Relaxed structures from a DFT study of an adlayer of BH on Ir(100)

They can include metastable forms and reference structures, such as a clean host or a free molecule. Learned potentials proposed many of the starting structures, and made any amorphous part.

A slab (B16H16Ir80), relaxed in rev-vdW-DF2 with the first 48 atoms held:
112
Lattice="10.9144 0 0 0 10.9144 0 0 0 25" pbc="T T F"
Ir 0 0 6
Ir 2.729 0 6
Ir 5.457 0 6
Ir 8.186 0 6
Ir 0 2.729 6
Ir 2.729 2.729 6
Ir 5.457 2.729 6
Ir 8.186 2.729 6
Ir 0 5.457 6
Ir 2.729 5.457 6
Ir 5.457 5.457 6
Ir 8.186 5.457 6
Ir 0 8.186 6
Ir 2.729 8.186 6
Ir 5.457 8.186 6
Ir 8.186 8.186 6
Ir 1.364 1.364 7.929
Ir 4.093 1.364 7.929
Ir 6.822 1.364 7.929
Ir 9.55 1.364 7.929
Ir 1.364 4.093 7.929
Ir 4.093 4.093 7.929
Ir 6.822 4.093 7.929
Ir 9.55 4.093 7.929
Ir 1.364 6.822 7.929
Ir 4.093 6.822 7.929
Ir 6.822 6.822 7.929
Ir 9.55 6.822 7.929
Ir 1.364 9.55 7.929
Ir 4.093 9.55 7.929
Ir 6.822 9.55 7.929
Ir 9.55 9.55 7.929
Ir 0 0 9.859
Ir 2.729 0 9.859
Ir 5.457 0 9.859
Ir 8.186 0 9.859
Ir 0 2.729 9.859
Ir 2.729 2.729 9.859
Ir 5.457 2.729 9.859
Ir 8.186 2.729 9.859
Ir 0 5.457 9.859
Ir 2.729 5.457 9.859
Ir 5.457 5.457 9.859
Ir 8.186 5.457 9.859
Ir 0 8.186 9.859
Ir 2.729 8.186 9.859
Ir 5.457 8.186 9.859
Ir 8.186 8.186 9.859
Ir 1.36 1.359 11.775
Ir 4.093 1.371 11.758
Ir 6.826 1.359 11.775
Ir 9.55 1.378 11.755
Ir 1.364 4.096 11.767
Ir 4.093 4.103 11.759
Ir 6.822 4.096 11.767
Ir 9.55 4.101 11.763
Ir 1.366 6.812 11.77
Ir 4.093 6.834 11.783
Ir 6.82 6.812 11.77
Ir 9.55 6.831 11.761
Ir 1.367 9.531 11.778
Ir 6.819 9.531 11.778
Ir 4.093 9.563 11.759
Ir 9.55 9.562 11.776
Ir 0.022 0.045 13.72
Ir 8.164 0.045 13.72
Ir 2.708 8.23 13.722
Ir 5.478 8.23 13.722
Ir 2.735 0.012 13.794
Ir 5.45 0.012 13.794
Ir 2.718 2.719 13.803
Ir 5.468 2.719 13.803
Ir 8.19 2.742 13.795
Ir 10.911 2.742 13.795
Ir 0.01 5.451 13.806
Ir 2.709 5.488 13.819
Ir 5.477 5.488 13.82
Ir 8.176 5.451 13.806
Ir 0.017 8.218 13.818
Ir 8.169 8.218 13.818
B 4.093 4.05 14.794
B 9.55 6.786 14.795
B 9.55 1.268 14.937
B 4.093 9.466 14.933
B 4.093 1.336 14.984
B 1.353 1.369 14.97
B 6.833 1.369 14.97
B 1.35 4.085 14.983
B 6.836 4.084 14.983
B 9.55 4.067 14.984
B 1.433 6.851 14.973
B 6.753 6.851 14.973
B 1.311 9.59 14.957
B 6.875 9.59 14.957
B 4.093 5.592 15.503
B 9.55 8.327 15.503
H 9.55 1.289 16.137
H 4.093 4.31 16.072
H 9.55 7.046 16.073
H 4.093 9.471 16.134
H 4.093 1.341 16.181
H 1.338 1.356 16.166
H 6.848 1.356 16.166
H 1.366 4.081 16.181
H 6.819 4.081 16.181
H 9.55 4.071 16.182
H 1.39 6.89 16.171
H 6.795 6.89 16.171
H 1.365 9.623 16.153
H 6.82 9.622 16.153
H 4.093 6.274 16.477
H 9.55 9.012 16.474

A slab (B16H16Ir80), relaxed in rev-vdW-DF2 with the first 48 atoms held:
112
Lattice="10.9144 0 0 0 10.9144 0 0 0 25" pbc="T T F"
Ir 0 0 6
Ir 2.729 0 6
Ir 5.457 0 6
Ir 8.186 0 6
Ir 0 2.729 6
Ir 2.729 2.729 6
Ir 5.457 2.729 6
Ir 8.186 2.729 6
Ir 0 5.457 6
Ir 2.729 5.457 6
Ir 5.457 5.457 6
Ir 8.186 5.457 6
Ir 0 8.186 6
Ir 2.729 8.186 6
Ir 5.457 8.186 6
Ir 8.186 8.186 6
Ir 1.364 1.364 7.929
Ir 4.093 1.364 7.929
Ir 6.822 1.364 7.929
Ir 9.55 1.364 7.929
Ir 1.364 4.093 7.929
Ir 4.093 4.093 7.929
Ir 6.822 4.093 7.929
Ir 9.55 4.093 7.929
Ir 1.364 6.822 7.929
Ir 4.093 6.822 7.929
Ir 6.822 6.822 7.929
Ir 9.55 6.822 7.929
Ir 1.364 9.55 7.929
Ir 4.093 9.55 7.929
Ir 6.822 9.55 7.929
Ir 9.55 9.55 7.929
Ir 0 0 9.859
Ir 2.729 0 9.859
Ir 5.457 0 9.859
Ir 8.186 0 9.859
Ir 0 2.729 9.859
Ir 2.729 2.729 9.859
Ir 5.457 2.729 9.859
Ir 8.186 2.729 9.859
Ir 0 5.457 9.859
Ir 2.729 5.457 9.859
Ir 5.457 5.457 9.859
Ir 8.186 5.457 9.859
Ir 0 8.186 9.859
Ir 2.729 8.186 9.859
Ir 5.457 8.186 9.859
Ir 8.186 8.186 9.859
Ir 1.356 1.36 11.751
Ir 4.098 1.358 11.752
Ir 6.817 1.373 11.773
Ir 9.549 1.367 11.768
Ir 1.363 4.096 11.751
Ir 4.097 4.096 11.762
Ir 6.821 4.097 11.77
Ir 9.555 4.101 11.781
Ir 1.367 6.819 11.786
Ir 4.088 6.81 11.768
Ir 6.815 6.82 11.77
Ir 9.548 6.817 11.759
Ir 4.089 9.541 11.774
Ir 9.558 9.541 11.78
Ir 1.363 9.556 11.753
Ir 6.827 9.556 11.758
Ir 2.726 2.681 13.71
Ir 2.755 8.229 13.724
Ir 10.899 8.207 13.729
Ir 2.725 0.006 13.792
Ir 5.462 0.007 13.793
Ir 8.184 0.006 13.792
Ir 5.446 2.735 13.844
Ir 8.18 2.73 13.8
Ir 10.913 2.716 13.827
Ir 10.866 5.449 13.753
Ir 5.466 5.475 13.83
Ir 8.172 5.462 13.801
Ir 5.477 8.202 13.774
Ir 8.189 8.19 13.794
Ir 10.911 10.913 13.796
Ir 2.726 5.502 13.856
B 1.376 4.109 14.762
B 4.026 4.09 14.817
B 9.64 6.836 14.947
B 4.073 6.928 14.947
B 1.361 9.453 14.937
B 1.357 1.335 14.968
B 4.096 1.342 14.971
B 6.824 1.358 14.989
B 9.544 1.357 14.986
B 6.841 4.097 14.995
B 9.529 4.096 14.979
B 6.833 6.833 14.982
B 9.551 9.55 14.966
B 4.092 9.564 14.959
B 6.825 9.554 14.973
B 2.63 4.816 15.898
H 1.626 3.953 16.088
H 3.728 4.03 16.136
H 9.613 6.84 16.147
H 4.145 6.973 16.14
H 1.366 9.477 16.137
H 6.831 1.349 16.186
H 9.539 1.349 16.183
H 1.395 1.37 16.167
H 4.055 1.365 16.169
H 6.85 4.101 16.192
H 9.532 4.111 16.176
H 6.831 6.848 16.179
H 9.562 9.54 16.162
H 4.085 9.551 16.155
H 6.822 9.55 16.17
H 2.566 5.561 16.825

A slab (B17H17Ir80), relaxed in rev-vdW-DF2 with the first 48 atoms held:
114
Lattice="10.9144 0 0 0 10.9144 0 0 0 25" pbc="T T F"
Ir 0 0 6
Ir 2.729 0 6
Ir 5.457 0 6
Ir 8.186 0 6
Ir 0 2.729 6
Ir 2.729 2.729 6
Ir 5.457 2.729 6
Ir 8.186 2.729 6
Ir 0 5.457 6
Ir 2.729 5.457 6
Ir 5.457 5.457 6
Ir 8.186 5.457 6
Ir 0 8.186 6
Ir 2.729 8.186 6
Ir 5.457 8.186 6
Ir 8.186 8.186 6
Ir 1.364 1.364 7.929
Ir 4.093 1.364 7.929
Ir 6.822 1.364 7.929
Ir 9.55 1.364 7.929
Ir 1.364 4.093 7.929
Ir 4.093 4.093 7.929
Ir 6.822 4.093 7.929
Ir 9.55 4.093 7.929
Ir 1.364 6.822 7.929
Ir 4.093 6.822 7.929
Ir 6.822 6.822 7.929
Ir 9.55 6.822 7.929
Ir 1.364 9.55 7.929
Ir 4.093 9.55 7.929
Ir 6.822 9.55 7.929
Ir 9.55 9.55 7.929
Ir 0 0 9.859
Ir 2.729 0 9.859
Ir 5.457 0 9.859
Ir 8.186 0 9.859
Ir 0 2.729 9.859
Ir 2.729 2.729 9.859
Ir 5.457 2.729 9.859
Ir 8.186 2.729 9.859
Ir 0 5.457 9.859
Ir 2.729 5.457 9.859
Ir 5.457 5.457 9.859
Ir 8.186 5.457 9.859
Ir 0 8.186 9.859
Ir 2.729 8.186 9.859
Ir 5.457 8.186 9.859
Ir 8.186 8.186 9.859
Ir 6.815 6.814 11.748
Ir 6.815 9.558 11.748
Ir 1.361 1.358 11.77
Ir 4.097 1.369 11.756
Ir 6.827 1.362 11.767
Ir 9.553 1.364 11.767
Ir 1.361 4.099 11.77
Ir 4.097 4.089 11.756
Ir 6.827 4.095 11.767
Ir 9.553 4.093 11.767
Ir 1.356 6.829 11.775
Ir 4.09 6.819 11.761
Ir 9.553 6.816 11.755
Ir 1.356 9.543 11.775
Ir 4.09 9.553 11.761
Ir 9.553 9.556 11.755
Ir 8.139 8.186 13.699
Ir 0.011 0.016 13.833
Ir 2.74 0.009 13.773
Ir 5.456 0.006 13.79
Ir 8.18 0 13.829
Ir 0.002 2.729 13.795
Ir 2.734 2.729 13.788
Ir 5.461 2.729 13.788
Ir 8.188 2.729 13.796
Ir 0.011 5.442 13.833
Ir 2.74 5.449 13.773
Ir 5.456 5.452 13.79
Ir 8.18 5.458 13.829
Ir 2.754 8.186 13.788
Ir 5.46 8.186 13.785
Ir 0.045 8.186 13.947
B 9.503 6.854 14.814
B 9.503 9.518 14.814
B 1.376 1.38 14.981
B 4.098 1.37 14.972
B 6.812 1.372 14.985
B 9.55 1.392 14.992
B 1.376 4.078 14.981
B 4.098 4.088 14.972
B 6.812 4.085 14.985
B 9.55 4.065 14.992
B 1.47 6.755 14.993
B 4.108 6.818 14.969
B 6.791 6.814 14.963
B 1.47 9.616 14.993
B 4.108 9.553 14.97
B 6.791 9.558 14.963
B 10.156 8.185 15.952
H 9.352 7.117 16.134
H 9.352 9.256 16.132
H 1.392 1.383 16.178
H 4.092 1.365 16.169
H 6.804 1.377 16.182
H 9.55 1.399 16.189
H 1.391 4.075 16.177
H 4.092 4.093 16.169
H 6.804 4.081 16.182
H 9.551 4.059 16.19
H 1.51 6.727 16.187
H 4.106 6.819 16.166
H 6.826 6.858 16.161
H 6.825 9.514 16.161
H 1.511 9.645 16.187
H 4.106 9.553 16.166
H 10.856 8.184 16.914

A slab (B17H17Ir80), relaxed in rev-vdW-DF2 with the first 48 atoms held:
114
Lattice="10.9144 0 0 0 10.9144 0 0 0 25" pbc="T T F"
Ir 0 0 6
Ir 2.729 0 6
Ir 5.457 0 6
Ir 8.186 0 6
Ir 0 2.729 6
Ir 2.729 2.729 6
Ir 5.457 2.729 6
Ir 8.186 2.729 6
Ir 0 5.457 6
Ir 2.729 5.457 6
Ir 5.457 5.457 6
Ir 8.186 5.457 6
Ir 0 8.186 6
Ir 2.729 8.186 6
Ir 5.457 8.186 6
Ir 8.186 8.186 6
Ir 1.364 1.364 7.929
Ir 4.093 1.364 7.929
Ir 6.822 1.364 7.929
Ir 9.55 1.364 7.929
Ir 1.364 4.093 7.929
Ir 4.093 4.093 7.929
Ir 6.822 4.093 7.929
Ir 9.55 4.093 7.929
Ir 1.364 6.822 7.929
Ir 4.093 6.822 7.929
Ir 6.822 6.822 7.929
Ir 9.55 6.822 7.929
Ir 1.364 9.55 7.929
Ir 4.093 9.55 7.929
Ir 6.822 9.55 7.929
Ir 9.55 9.55 7.929
Ir 0 0 9.859
Ir 2.729 0 9.859
Ir 5.457 0 9.859
Ir 8.186 0 9.859
Ir 0 2.729 9.859
Ir 2.729 2.729 9.859
Ir 5.457 2.729 9.859
Ir 8.186 2.729 9.859
Ir 0 5.457 9.859
Ir 2.729 5.457 9.859
Ir 5.457 5.457 9.859
Ir 8.186 5.457 9.859
Ir 0 8.186 9.859
Ir 2.729 8.186 9.859
Ir 5.457 8.186 9.859
Ir 8.186 8.186 9.859
Ir 9.554 1.371 11.75
Ir 1.356 4.088 11.749
Ir 1.365 1.359 11.779
Ir 4.096 1.367 11.764
Ir 6.824 1.363 11.782
Ir 4.097 4.089 11.755
Ir 6.814 4.104 11.776
Ir 9.547 4.095 11.758
Ir 1.357 6.829 11.75
Ir 4.096 6.83 11.757
Ir 6.813 6.815 11.776
Ir 9.547 6.832 11.756
Ir 1.368 9.538 11.771
Ir 6.819 9.535 11.774
Ir 4.096 9.551 11.769
Ir 9.554 9.562 11.772
Ir 0.028 0.043 13.719
Ir 8.166 0.043 13.719
Ir 2.686 5.459 13.701
Ir 2.737 0.001 13.797
Ir 5.454 0 13.796
Ir 2.725 2.731 13.83
Ir 5.465 2.715 13.835
Ir 8.198 2.735 13.778
Ir 10.912 2.737 13.796
Ir 0.014 5.447 13.8
Ir 8.197 5.447 13.801
Ir 0.026 8.224 13.82
Ir 2.729 8.191 13.831
Ir 5.468 8.205 13.837
Ir 8.18 8.227 13.805
Ir 5.495 5.456 13.95
B 4.043 4.123 14.818
B 4.046 6.794 14.816
B 9.562 6.785 14.791
B 9.556 1.262 14.936
B 4.093 1.338 14.994
B 1.353 1.362 14.975
B 6.834 1.354 14.971
B 6.918 4.021 15.001
B 1.342 4.081 14.971
B 9.565 4.061 14.981
B 1.361 6.822 14.962
B 6.901 6.879 14.992
B 1.307 9.592 14.98
B 4.095 9.584 14.994
B 6.885 9.594 14.974
B 9.56 8.331 15.496
B 4.693 5.457 15.955
H 9.55 1.29 16.136
H 3.889 4.388 16.136
H 3.893 6.529 16.135
H 9.55 7.045 16.066
H 4.093 1.331 16.192
H 6.862 1.344 16.168
H 1.334 1.351 16.172
H 6.954 3.992 16.196
H 1.381 4.124 16.17
H 9.561 4.069 16.178
H 1.383 6.782 16.163
H 6.959 6.904 16.187
H 1.338 9.637 16.177
H 4.095 9.585 16.193
H 6.863 9.638 16.171
H 9.551 9.009 16.472
H 5.391 5.456 16.919

A slab (B17H17Ir80), relaxed in rev-vdW-DF2 with the first 48 atoms held:
114
Lattice="10.9144 0 0 0 10.9144 0 0 0 25" pbc="T T F"
Ir 0 0 6
Ir 2.729 0 6
Ir 5.457 0 6
Ir 8.186 0 6
Ir 0 2.729 6
Ir 2.729 2.729 6
Ir 5.457 2.729 6
Ir 8.186 2.729 6
Ir 0 5.457 6
Ir 2.729 5.457 6
Ir 5.457 5.457 6
Ir 8.186 5.457 6
Ir 0 8.186 6
Ir 2.729 8.186 6
Ir 5.457 8.186 6
Ir 8.186 8.186 6
Ir 1.364 1.364 7.929
Ir 4.093 1.364 7.929
Ir 6.822 1.364 7.929
Ir 9.55 1.364 7.929
Ir 1.364 4.093 7.929
Ir 4.093 4.093 7.929
Ir 6.822 4.093 7.929
Ir 9.55 4.093 7.929
Ir 1.364 6.822 7.929
Ir 4.093 6.822 7.929
Ir 6.822 6.822 7.929
Ir 9.55 6.822 7.929
Ir 1.364 9.55 7.929
Ir 4.093 9.55 7.929
Ir 6.822 9.55 7.929
Ir 9.55 9.55 7.929
Ir 0 0 9.859
Ir 2.729 0 9.859
Ir 5.457 0 9.859
Ir 8.186 0 9.859
Ir 0 2.729 9.859
Ir 2.729 2.729 9.859
Ir 5.457 2.729 9.859
Ir 8.186 2.729 9.859
Ir 0 5.457 9.859
Ir 2.729 5.457 9.859
Ir 5.457 5.457 9.859
Ir 8.186 5.457 9.859
Ir 0 8.186 9.859
Ir 2.729 8.186 9.859
Ir 5.457 8.186 9.859
Ir 8.186 8.186 9.859
Ir 1.353 1.373 11.765
Ir 4.098 1.37 11.752
Ir 6.826 1.373 11.765
Ir 9.552 1.351 11.783
Ir 1.36 4.101 11.776
Ir 4.089 4.085 11.768
Ir 6.825 4.099 11.773
Ir 9.554 4.074 11.762
Ir 1.358 6.829 11.773
Ir 4.087 6.823 11.769
Ir 6.821 6.824 11.76
Ir 9.552 6.819 11.78
Ir 1.365 9.543 11.757
Ir 4.1 9.54 11.751
Ir 9.56 9.545 11.763
Ir 6.827 9.552 11.77
Ir 0.042 5.439 13.732
Ir 8.136 5.434 13.723
Ir 2.784 10.911 13.714
Ir 8.13 10.888 13.727
Ir 5.45 -0.001 13.791
Ir 2.742 2.721 13.834
Ir 5.457 2.725 13.796
Ir 8.168 2.697 13.828
Ir 2.738 5.455 13.799
Ir 5.443 5.455 13.789
Ir 8.151 8.133 13.811
Ir 2.737 8.179 13.832
Ir 5.45 8.176 13.795
Ir 0.008 2.725 13.856
Ir 0.01 8.134 13.872
Ir 10.905 10.904 13.851
B 1.378 1.323 14.801
B 9.534 4.214 14.785
B 1.401 9.581 14.8
B 9.467 9.595 14.779
B 6.869 1.335 14.977
B 4.125 1.365 14.972
B 1.383 4.123 14.983
B 4.102 4.096 14.988
B 6.799 4.099 14.964
B 1.317 6.762 15.001
B 4.101 6.809 14.989
B 6.855 6.785 14.976
B 4.119 9.542 14.97
B 6.792 9.55 14.96
B 9.521 2.672 15.518
B 9.51 8.051 15.508
B 0.673 0.017 15.898
H 1.504 1.04 16.128
H 9.514 3.966 16.061
H 9.435 9.338 16.054
H 1.477 9.86 16.123
H 4.094 1.328 16.171
H 6.821 1.297 16.174
H 1.362 4.138 16.181
H 4.112 4.102 16.185
H 6.82 4.114 16.162
H 1.368 6.726 16.197
H 4.108 6.808 16.187
H 6.817 6.753 16.173
H 4.089 9.579 16.168
H 6.82 9.558 16.158
H 9.504 2.026 16.518
H 9.485 7.393 16.499
H 10.829 0.025 16.821

A slab (B17H17Ir80), relaxed in rev-vdW-DF2 with the first 48 atoms held:
114
Lattice="10.9144 0 0 0 10.9144 0 0 0 25" pbc="T T F"
Ir 0 0 6
Ir 2.729 0 6
Ir 5.457 0 6
Ir 8.186 0 6
Ir 0 2.729 6
Ir 2.729 2.729 6
Ir 5.457 2.729 6
Ir 8.186 2.729 6
Ir 0 5.457 6
Ir 2.729 5.457 6
Ir 5.457 5.457 6
Ir 8.186 5.457 6
Ir 0 8.186 6
Ir 2.729 8.186 6
Ir 5.457 8.186 6
Ir 8.186 8.186 6
Ir 1.364 1.364 7.929
Ir 4.093 1.364 7.929
Ir 6.822 1.364 7.929
Ir 9.55 1.364 7.929
Ir 1.364 4.093 7.929
Ir 4.093 4.093 7.929
Ir 6.822 4.093 7.929
Ir 9.55 4.093 7.929
Ir 1.364 6.822 7.929
Ir 4.093 6.822 7.929
Ir 6.822 6.822 7.929
Ir 9.55 6.822 7.929
Ir 1.364 9.55 7.929
Ir 4.093 9.55 7.929
Ir 6.822 9.55 7.929
Ir 9.55 9.55 7.929
Ir 0 0 9.859
Ir 2.729 0 9.859
Ir 5.457 0 9.859
Ir 8.186 0 9.859
Ir 0 2.729 9.859
Ir 2.729 2.729 9.859
Ir 5.457 2.729 9.859
Ir 8.186 2.729 9.859
Ir 0 5.457 9.859
Ir 2.729 5.457 9.859
Ir 5.457 5.457 9.859
Ir 8.186 5.457 9.859
Ir 0 8.186 9.859
Ir 2.729 8.186 9.859
Ir 5.457 8.186 9.859
Ir 8.186 8.186 9.859
Ir 9.545 1.376 11.748
Ir 1.368 1.374 11.754
Ir 4.083 1.36 11.774
Ir 6.818 1.368 11.76
Ir 1.367 4.1 11.762
Ir 4.09 4.086 11.771
Ir 6.825 4.1 11.759
Ir 9.555 4.092 11.768
Ir 1.368 6.83 11.781
Ir 4.086 6.818 11.775
Ir 6.826 6.818 11.757
Ir 9.561 6.815 11.774
Ir 6.818 9.55 11.758
Ir 9.547 9.535 11.758
Ir 1.366 9.555 11.751
Ir 4.08 9.552 11.786
Ir 10.869 0.015 13.698
Ir 5.484 0.001 13.787
Ir 8.185 0.002 13.787
Ir 5.469 2.735 13.779
Ir 8.181 2.734 13.793
Ir 10.895 2.72 13.848
Ir 2.754 5.485 13.823
Ir 5.466 5.459 13.79
Ir 8.185 5.461 13.789
Ir 10.892 5.489 13.824
Ir 2.768 8.208 13.757
Ir 5.478 8.177 13.774
Ir 8.179 8.182 13.79
Ir 10.885 8.23 13.756
Ir 2.751 2.727 13.851
Ir 2.77 0.003 13.954
B 1.309 1.311 14.826
B 1.365 4.07 14.812
B 1.33 9.527 14.795
B 4.204 1.424 15.005
B 6.836 1.366 14.973
B 9.504 1.368 14.972
B 4.127 4.101 14.984
B 6.826 4.1 14.974
B 9.517 4.095 14.988
B 4.053 6.843 14.974
B 6.826 6.824 14.973
B 9.592 6.852 14.977
B 4.196 9.491 14.983
B 6.837 9.548 14.971
B 9.524 9.547 14.95
B 1.364 5.62 15.499
B 1.958 10.884 15.948
H 1.15 1.039 16.138
H 1.366 4.34 16.084
H 9.57 9.582 16.149
H 1.163 9.81 16.115
H 9.54 1.318 16.17
H 4.248 1.442 16.199
H 6.833 1.365 16.17
H 4.132 4.109 16.183
H 6.821 4.096 16.171
H 9.518 4.106 16.187
H 6.822 6.822 16.171
H 4.107 6.875 16.17
H 9.545 6.886 16.174
H 4.231 9.448 16.176
H 6.834 9.548 16.168
H 1.368 6.303 16.472
H 2.651 10.885 16.916

A slab (B19H19Ir80), relaxed in rev-vdW-DF2 with the first 48 atoms held:
118
Lattice="10.9144 0 0 0 10.9144 0 0 0 25" pbc="T T F"
Ir 0 0 6
Ir 2.729 0 6
Ir 5.457 0 6
Ir 8.186 0 6
Ir 0 2.729 6
Ir 2.729 2.729 6
Ir 5.457 2.729 6
Ir 8.186 2.729 6
Ir 0 5.457 6
Ir 2.729 5.457 6
Ir 5.457 5.457 6
Ir 8.186 5.457 6
Ir 0 8.186 6
Ir 2.729 8.186 6
Ir 5.457 8.186 6
Ir 8.186 8.186 6
Ir 1.364 1.364 7.929
Ir 4.093 1.364 7.929
Ir 6.822 1.364 7.929
Ir 9.55 1.364 7.929
Ir 1.364 4.093 7.929
Ir 4.093 4.093 7.929
Ir 6.822 4.093 7.929
Ir 9.55 4.093 7.929
Ir 1.364 6.822 7.929
Ir 4.093 6.822 7.929
Ir 6.822 6.822 7.929
Ir 9.55 6.822 7.929
Ir 1.364 9.55 7.929
Ir 4.093 9.55 7.929
Ir 6.822 9.55 7.929
Ir 9.55 9.55 7.929
Ir 0 0 9.859
Ir 2.729 0 9.859
Ir 5.457 0 9.859
Ir 8.186 0 9.859
Ir 0 2.729 9.859
Ir 2.729 2.729 9.859
Ir 5.457 2.729 9.859
Ir 8.186 2.729 9.859
Ir 0 5.457 9.859
Ir 2.729 5.457 9.859
Ir 5.457 5.457 9.859
Ir 8.186 5.457 9.859
Ir 0 8.186 9.859
Ir 2.729 8.186 9.859
Ir 5.457 8.186 9.859
Ir 8.186 8.186 9.859
Ir 9.545 1.376 11.749
Ir 9.545 4.081 11.749
Ir 6.829 6.814 11.743
Ir 6.829 9.558 11.743
Ir 1.37 1.366 11.761
Ir 4.08 1.361 11.785
Ir 6.818 1.361 11.759
Ir 1.37 4.091 11.761
Ir 4.08 4.096 11.785
Ir 6.818 4.097 11.759
Ir 1.376 6.833 11.768
Ir 4.082 6.811 11.771
Ir 9.552 6.828 11.753
Ir 1.376 9.539 11.768
Ir 9.552 9.544 11.753
Ir 4.082 9.56 11.77
Ir 10.866 0.01 13.71
Ir 10.866 5.447 13.71
Ir 5.521 8.186 13.704
Ir 5.492 0.003 13.836
Ir 8.192 0.004 13.796
Ir 5.475 2.729 13.771
Ir 8.179 2.729 13.8
Ir 5.492 5.455 13.836
Ir 8.192 5.454 13.796
Ir 8.189 8.186 13.799
Ir 2.743 2.729 13.883
Ir 10.892 2.729 13.875
Ir 10.889 8.186 13.878
Ir 2.764 0.013 13.982
Ir 2.764 5.445 13.982
Ir 2.72 8.186 13.991
B 1.307 1.338 14.841
B 1.307 4.12 14.842
B 1.247 6.732 14.847
B 4.229 6.878 14.844
B 4.229 9.494 14.844
B 1.247 9.639 14.847
B 4.212 1.448 15.02
B 6.852 1.369 14.991
B 9.501 1.366 14.986
B 4.211 4.009 15.02
B 6.852 4.088 14.991
B 9.501 4.091 14.986
B 6.87 6.815 14.974
B 9.497 6.819 14.985
B 6.87 9.556 14.974
B 9.497 9.553 14.985
B 1.963 0.017 15.983
B 1.963 5.441 15.983
B 3.539 8.186 15.982
H 1.167 1.077 16.172
H 9.536 1.318 16.185
H 6.847 1.379 16.188
H 4.252 1.461 16.215
H 4.252 3.997 16.215
H 6.847 4.079 16.188
H 9.536 4.14 16.185
H 1.167 4.38 16.172
H 1.116 6.479 16.163
H 9.53 6.773 16.184
H 6.832 6.856 16.173
H 4.359 7.138 16.17
H 4.359 9.234 16.17
H 6.831 9.516 16.173
H 9.53 9.599 16.184
H 1.116 9.893 16.163
H 2.667 5.477 16.946
H 2.829 8.186 16.946
H 2.667 10.894 16.946

A slab (B19H19Ir80), relaxed in rev-vdW-DF2 with the first 48 atoms held:
118
Lattice="10.9144 0 0 0 10.9144 0 0 0 25" pbc="T T F"
Ir 0 0 6
Ir 2.729 0 6
Ir 5.457 0 6
Ir 8.186 0 6
Ir 0 2.729 6
Ir 2.729 2.729 6
Ir 5.457 2.729 6
Ir 8.186 2.729 6
Ir 0 5.457 6
Ir 2.729 5.457 6
Ir 5.457 5.457 6
Ir 8.186 5.457 6
Ir 0 8.186 6
Ir 2.729 8.186 6
Ir 5.457 8.186 6
Ir 8.186 8.186 6
Ir 1.364 1.364 7.929
Ir 4.093 1.364 7.929
Ir 6.822 1.364 7.929
Ir 9.55 1.364 7.929
Ir 1.364 4.093 7.929
Ir 4.093 4.093 7.929
Ir 6.822 4.093 7.929
Ir 9.55 4.093 7.929
Ir 1.364 6.822 7.929
Ir 4.093 6.822 7.929
Ir 6.822 6.822 7.929
Ir 9.55 6.822 7.929
Ir 1.364 9.55 7.929
Ir 4.093 9.55 7.929
Ir 6.822 9.55 7.929
Ir 9.55 9.55 7.929
Ir 0 0 9.859
Ir 2.729 0 9.859
Ir 5.457 0 9.859
Ir 8.186 0 9.859
Ir 0 2.729 9.859
Ir 2.729 2.729 9.859
Ir 5.457 2.729 9.859
Ir 8.186 2.729 9.859
Ir 0 5.457 9.859
Ir 2.729 5.457 9.859
Ir 5.457 5.457 9.859
Ir 8.186 5.457 9.859
Ir 0 8.186 9.859
Ir 2.729 8.186 9.859
Ir 5.457 8.186 9.859
Ir 8.186 8.186 9.859
Ir 6.827 1.357 11.746
Ir 6.827 4.1 11.746
Ir 1.368 1.366 11.755
Ir 4.074 1.354 11.766
Ir 9.54 1.38 11.764
Ir 1.368 4.091 11.755
Ir 4.074 4.103 11.766
Ir 9.54 4.077 11.764
Ir 1.375 6.831 11.751
Ir 4.086 6.816 11.787
Ir 6.826 6.82 11.757
Ir 9.546 6.825 11.758
Ir 1.375 9.541 11.751
Ir 9.546 9.547 11.758
Ir 4.086 9.556 11.787
Ir 6.826 9.552 11.757
Ir 5.436 2.729 13.685
Ir 10.89 5.464 13.699
Ir 10.89 10.909 13.699
Ir 5.487 5.46 13.828
Ir 8.207 5.472 13.833
Ir 5.483 8.186 13.773
Ir 8.189 8.186 13.803
Ir 5.487 10.912 13.827
Ir 8.207 10.901 13.833
Ir 0.016 2.729 13.868
Ir 2.755 2.729 13.873
Ir 2.754 8.186 13.882
Ir 10.909 8.186 13.871
Ir 8.23 2.729 13.95
Ir 2.78 5.463 13.966
Ir 2.78 10.909 13.966
B 1.331 1.319 14.831
B 6.791 1.392 14.816
B 1.331 4.138 14.831
B 6.791 4.065 14.816
B 1.322 6.781 14.836
B 1.322 9.591 14.836
B 9.624 1.284 14.991
B 4.191 1.416 14.991
B 4.19 4.041 14.991
B 9.625 4.173 14.991
B 6.844 6.845 14.994
B 9.518 6.841 14.99
B 4.211 6.888 15.018
B 4.211 9.483 15.018
B 6.844 9.526 14.993
B 9.518 9.53 14.99
B 1.985 0.001 15.973
B 7.438 2.729 15.956
B 1.985 5.457 15.973
H 1.174 1.061 16.149
H 6.637 1.659 16.136
H 6.637 3.798 16.136
H 1.174 4.396 16.149
H 9.687 1.22 16.187
H 4.275 1.471 16.185
H 4.275 3.987 16.185
H 9.687 4.238 16.187
H 1.165 6.509 16.153
H 9.564 6.798 16.189
H 4.258 6.909 16.212
H 6.837 6.855 16.192
H 4.258 9.464 16.212
H 6.836 9.518 16.191
H 9.564 9.574 16.189
H 1.165 9.862 16.153
H 2.681 0.001 16.939
H 8.137 2.729 16.92
H 2.681 5.458 16.939
